Calculated properties

We ran DFT (LDA) on Rh$_{10}$SnPb (C2/m) and found that its computed electronic band gap is 0.00 eV.
We ran DFT-HSE06 on Hf2TiN2 (R3m) and found that its computed electronic band gap is 0.00 eV.